Calculated properties

transition-state theory on HSE06-D3(BJ)//r²SCAN+rVV10 predicts that the reaction O-[C3H9Si]* + HfCl4 → O-HfCl3* + [C3H9Si]Cl at a full inhibitor layer of (dimethylamino)trimethylsilane (bound by SiMe3(NMe2) → SiC3H9* + C2H6N*; 0.7 per nm²) on dried amorphous SiO2, with strained, exposed Si and 1.4 free OH per nm² (1.45 nm² cell, gas at 10 Pa) (remark: not checked against measurements; one patch of a glass that a learned potential made; the slab has a lower form; with estimated vibrations) has a base-10 logarithm of the per-site net rate in s⁻¹ at 150 °C, assuming no competing reactions of -16.0, a base-10 logarithm of the per-site net rate in s⁻¹ at 250 °C, assuming no competing reactions of -13.2 and a base-10 logarithm of the per-site net rate in s⁻¹ at 350 °C, assuming no competing reactions of -11.2. transition-state theory on rev-vdW-DF2//r²SCAN+rVV10 predicts that methoxo(methyl)bis(methylcyclopentadienyl)hafnium adsorbed on a full inhibitor layer of aniline (bound by aniline → C6H6N* + ½ H2; 2.7 per nm²) on bare W(110) (1.48 nm² cell, gas at 10 Pa) (remark: not checked against measurements; with estimated vibrations) has a common logarithm of the fraction of sites occupied by the intact molecule at equilibrium at 250 °C, disregarding reactions of -7.5. transition-state theory on HSE06-D3(BJ)//r²SCAN+rVV10 gives the reaction Ge-H* + RuO4 → Ge-(RuO4·H)* on H/Ge(100)-(2×1) at one H per dimer atom (1.28 nm² cell, gas at 10 Pa) (remark: r2SCAN+rVV10 missed its lab check on sticking probabilities; a lower path may exist; the path was followed in a higher electronic state) a base-10 logarithm of the reverse rate coefficient in s⁻¹ at 250 °C of -12.6 and a log10 of the reactive sticking coefficient at 250 °C of 0.0. transition-state theory on HSE06-D3(BJ)//r²SCAN+rVV10 gives the reaction O-H* + SiHCl3 → O-SiCl3* + H2 on amorphous Al2O3 with 7.2 OH per 100 Å² of surface (1.11 nm² cell, gas at 10 Pa) (remark: r2SCAN+rVV10 missed its lab check on sticking probabilities; a higher saddle may lie on the way; includes a surface proton's move; one patch of a glass that a learned potential made; other bonds change too; the slab has a lower form) a log10 k_fwd (k_fwd in s⁻¹, adsorbed reactant) at 250 °C of 5.8. transition-state theory on optB88-vdW//r²SCAN+rVV10 predicts that Co(CO)3(NO) adsorbed on clean Ru(0001) (1.01 nm² cell, gas at 10 Pa) (remark: not checked against measurements) has a common logarithm of the fraction of sites occupied by the intact molecule at equilibrium at 250 °C, disregarding reactions of 0.0. transition-state theory on HSE06-D3(BJ)//r²SCAN+rVV10 predicts that MoCl5 adsorbed on Si0.5Ge0.5(100) with Si–Ge dimers each carrying OH on the Si and H on the Ge, the OH alternating sides along the row (1.22 nm² cell) (remark: not checked against measurements; its electronic state is in doubt; one random arrangement of the alloy) has an Ea(molecular desorption, 250 °C) in the Arrhenius rate law of 1.67 eV, a 150 °C rate constant for desorption as the intact molecule, as log10(k/s⁻¹) of -2.6, a 250 °C rate constant for desorption as the intact molecule, as log10(k/s⁻¹) of 1.2, a 350 °C rate constant for desorption as the intact molecule, as log10(k/s⁻¹) of 3.8 and a 450 °C rate constant for desorption as the intact molecule, as log10(k/s⁻¹) of 5.6. transition-state theory on r²SCAN+rVV10 gives the reaction WCl4* + H2 → WHCl3* + HCl on amorphous HfO2 substrate with 6.7 OH sites per square nanometer bearing the surface-bound WCl4 and Cl fragments of a dissociated WCl5 molecule (1.19 nm² cell, gas at 10 Pa) (remark: not checked against measurements; one patch of a glass that a learned potential made) an Arrhenius activation energy for reaction from the adsorbed state (250 °C) of 1.17 eV, a log10 of the pre-exponential factor for the reaction from the adsorbed state in s⁻¹ at 250 °C of 10.6, a log10 k_fwd (k_fwd in s⁻¹, adsorbed reactant) at 250 °C of -0.6, a base-10 logarithm of the reverse rate coefficient in s⁻¹ at 250 °C of 10.3, an Arrhenius activation energy for product desorption into the gas phase at 250 °C of 0.42 eV and a log10(A_des / s⁻¹) for the gaseous product at 250 °C of 15.0. rev-vdW-DF2//r²SCAN+rVV10 predicts that the reaction Ru(tmm)(CO)3 → C7H5O3Ru* + H* (by C-H scission; Ru(tmm)(CO)3 = tricarbonyl(trimethylenemethane)ruthenium) at a full inhibitor layer of butylphosphonic acid (bound by BuPO3H2 → PC4H10O3* + ½ H2; 5.4 per nm²), less one molecule per cell, on clean Co(0001) (1.47 nm² cell) (remark: not checked against measurements; the inhibitors move aside, over an unknown barrier) has an E(adsorbed products) − E(separated reactants) of 1.78 eV. transition-state theory on r²SCAN+rVV10 gives the reaction [C6H6N]* + MoCl5 → Cl* + [C6H6N]MoCl4 at a full inhibitor layer of aniline (bound by aniline + OH* → C6H6N* + H2O; 3.3 per nm²) on hydroxylated hexagonal La2O3(0001) slab with a surface OH concentration of 10.0 nm⁻² (1.20 nm² cell, gas at 10 Pa) (remark: not checked against measurements; from a constrained structure, not a true saddle; other bonds change too; the adsorbed precursor is ionized, so this holds only at about one per cell; the constraint may raise the top; the slab has a lower form; the surface has many forms, and lower ones may exist; with estimated vibrations) a base-10 logarithm of the per-site net rate in s⁻¹ at 250 °C, assuming no competing reactions of 4.0, a base-10 logarithm of the per-site net rate in s⁻¹ at 400 °C, assuming no competing reactions of 3.2 and a base-10 logarithm of the per-site net rate in s⁻¹ at 550 °C, assuming no competing reactions of 2.4. transition-state theory on optB88-vdW//r²SCAN+rVV10 predicts that the reaction [CH3O]* + Mo(CO)6 → [CH3O]Mo(CO)5* + CO at a full inhibitor layer of trimethoxy(propyl)silane (bound by Si(nPr)(OMe)3 → SiC5H13O2* + CH3O*; 1.7 per nm²) on bare TiN(100) (1.78 nm² cell, gas at 10 Pa) (remark: not checked against measurements; an unconfirmed saddle; with estimated vibrations) has an Arrhenius activation energy for reaction from the adsorbed state (250 °C) of 1.18 eV, a log10 k_fwd (k_fwd in s⁻¹, adsorbed reactant) at 250 °C of 1.7, a base-10 logarithm of the reverse rate coefficient in s⁻¹ at 250 °C of 9.6 and a log10 of the reactive sticking coefficient at 250 °C of -10.4. transition-state theory on r²SCAN+rVV10 gives the reaction O-H* + Mo(C6H6)2 → O-Mo(C6H6)(C6H6·H)* on amorphous MoO3 surface bearing 4.1 OH groups per square nanometer, a model of the native oxide on Mo metal (1.46 nm² cell, gas at 10 Pa) (remark: this method missed its lab check on sticking probabilities; a higher saddle may lie on the way; a lower path may exist; a structure isn't fully relaxed; an unconfirmed saddle; an upper limit; one patch of a glass that a learned potential made; with estimated vibrations) a log10 of the pre-exponential factor for the reaction from the adsorbed state in s⁻¹ at 250 °C of 15.0 and a log10 k_fwd (k_fwd in s⁻¹, adsorbed reactant) at 250 °C of 1.0. transition-state theory on r²SCAN+rVV10 gives the reaction N-H* + Ru(EtCp)(dmpd) → N-Ru(dmpd)* + EtCpH (Ru(EtCp)(dmpd) = (2,4-dimethylpentadienyl)(ethylcyclopentadienyl)ruthenium) at a full inhibitor layer of acetic acid (bound by AcOH + NH2* → C2H3O2* + NH3; 4.3 per nm²), less one molecule per cell, on amorphous Si3N4 with surface densities of 4.3 NH2 and 4.3 NH per nm² (1.16 nm² cell, gas at 10 Pa) (remark: not checked against measurements; a spectator ligand has slipped on or left its metal; its edge-sharing tetrahedra may be unusually reactive; one patch of a glass that a learned potential made; the slab has a lower form; with estimated vibrations) a base-10 logarithm of the reverse rate coefficient in s⁻¹ at 250 °C of 9.3. rev-vdW-DF2//r²SCAN+rVV10 predicts that the reaction [C4H9S]* + MoCl5 → Cl* + [C4H9S]MoCl4* at a full inhibitor layer of butanethiol (bound by BuSH → C4H9S* + ½ H2; 5.0 per nm²), less one molecule per cell, on (2×1)-O/Mo(110) with 1/2 ML of O at 3-fold sites (1.82 nm² cell) (remark: not checked against measurements; the reference layer relaxed to a lower form) has an E(adsorbed products) − E(separated reactants) of -1.17 eV and a reaction energy from the separated reactants to the separated products of 0.31 eV. transition-state theory on rev-vdW-DF2//r²SCAN+rVV10 predicts that tricarbonyl(trimethylenemethane)ruthenium adsorbed on a full inhibitor layer of (dimethylamino)trimethylsilane (bound by SiMe3(NMe2) → SiC5H14N* + ½ H2; 1.9 per nm²) on clean Cu(110) (1.08 nm² cell) (remark: not checked against measurements; with estimated vibrations) has a 150 °C rate constant for desorption as the intact molecule, as log10(k/s⁻¹) of 12.4. r²SCAN+rVV10 predicts that MoF6 adsorbed on clean (010) surface of orthorhombic NiSi (Pnma, b < a and b < c) (1.13 nm² cell) (remark: a lower, reacted state exists; the adsorbed molecule has a nearly broken bond; the slab has a lower form) has a change in the surface-normal dipole moment per cell on adsorption, positive if its positive end is on the vacuum side of -0.62 e Å, a work-function shift on adsorption of 1.01 eV, a zero-point energy correction to the adsorption energy of -0.01 eV and an adsorption entropy ΔS_ads at 250 °C and 1 bar, harmonic approximation of -149 J/(mol K). transition-state theory on r²SCAN+rVV10 predicts that the reaction Ru(C6H6)(chd) → Ru(C6H6)* + chd (Ru(C6H6)(chd) = (benzene)(1,3-cyclohexadiene)ruthenium) on hydroxylated monoclinic ZrO2(-111), with 4.5 bridging OH per nm² (1.33 nm² cell, gas at 10 Pa) (remark: not checked against measurements) has an Arrhenius activation energy for product desorption into the gas phase at 250 °C of 0.55 eV, a log10(A_des / s⁻¹) for the gaseous product at 250 °C of 16.6 and a log10 k in s⁻¹ for the product desorption step at 250 °C of 11.2. transition-state theory on optB88-vdW//r²SCAN+rVV10 gives RuO4 adsorbed on Si(100)-(2×1):NH2,H (one pair per dimer, NH2 confined to one side of the dimer row) (1.18 nm² cell, gas at 10 Pa) (remark: not checked against measurements; a lower, reacted state exists; an electron probably moves on adsorption) a common logarithm of the fraction of sites occupied by the intact molecule at equilibrium at 250 °C, disregarding reactions of -3.7. rev-vdW-DF2//r²SCAN+rVV10 predicts that the reaction [C4H10O3P]H* + Ru(EtCp)2 → [C4H10O3P]Ru(EtCp)* + EtCpH (Ru(EtCp)2 = bis(ethylcyclopentadienyl)ruthenium) at a full inhibitor layer of butylphosphonic acid (bound by BuPO3H2 + OH* → PC4H10O3* + H2O; 3.8 per nm²) on amorphous-like RuO2 layer on Ru(0001) with 3.8 surface OH per nm² (modelling Ru's native oxide) (1.57 nm² cell) (remark: not checked against measurements; a spectator ligand has slipped on or left its metal; from a constrained structure, not a true saddle; its electronic state is in doubt; one patch of a glass that a learned potential made) has a transition-state energy relative to the separated reactants of 2.33 eV and an activation barrier relative to the adsorbed state of 3.08 eV. transition-state theory on optB88-vdW//r²SCAN+rVV10 gives the reaction Ru(C5H5)(CO)2* + H2 → RuH(C5H5)(CO)2* + H* (with that H on an atom that held the fragment) on amorphous TiO2 with 4.1 OH per nm², carrying the product of O-H* + RuCpEt(CO)2 → O-Ru(C5H5)(CO)2* + C2H6 (1.46 nm² cell, gas at 10 Pa) (remark: not checked against measurements; a product has no bond to the surface, and might desorb; one patch of a glass that a learned potential made; other bonds change too) a base-10 logarithm of the reverse rate coefficient in s⁻¹ at 250 °C of -1.3. transition-state theory on optB88-vdW//r²SCAN+rVV10 gives the reaction Mo(PhEt)2 → Mo(PhEt)* + PhEt (Mo(PhEt)2 = bis(ethylbenzene)molybdenum) on AlN(0001) surface terminated by NH2 on three quarters of the top Al and by NH3 on the remaining quarter (1.00 nm² cell, gas at 10 Pa) (remark: r2SCAN+rVV10 missed its lab check on sticking probabilities; a higher saddle may lie on the way; a lower path may exist; an unconfirmed saddle; from a constrained structure, not a true saddle; the polar slab has an unscreened field) an Arrhenius activation energy for reaction from the adsorbed state (250 °C) of 1.95 eV and a log10 k_fwd (k_fwd in s⁻¹, adsorbed reactant) at 250 °C of -4.5. HSE06-D3(BJ)//r²SCAN+rVV10 gives the reaction O-[C6H11]* + Ru(EtCp)2 → O-Ru(EtCp)* + [C6H11]EtCp (Ru(EtCp)2 = bis(ethylcyclopentadienyl)ruthenium) at a full inhibitor layer of 3-hexyne (bound by hexyne + H* → C6H11*; 2.8 per nm²), less one molecule per cell, on native copper oxide modeled as Cu2O(100) with 5.6 bridging OH nm⁻² (1.43 nm² cell) (remark: not checked against measurements) an E(adsorbed products) − E(separated reactants) of 1.78 eV and a reaction energy from the separated reactants to the separated products of 2.01 eV. transition-state theory on r²SCAN+rVV10 gives (1,3-cyclohexadiene)(p-cymene)ruthenium adsorbed on amorphous Ta2O5 with 4.7 OH per 100 Å² of surface (1.27 nm² cell, gas at 10 Pa) (remark: not checked against measurements; one patch of a glass that a learned potential made; the slab has a lower form) a common logarithm of the fraction of sites occupied by the intact molecule at equilibrium at 250 °C, disregarding reactions of -1.7. RPBE//r²SCAN+rVV10 predicts that MoF6 adsorbed on bare W-terminated WC(0001) (0.88 nm² cell) (remark: not checked against measurements) has an energy of molecular adsorption, with negative values meaning bound of -1.35 eV.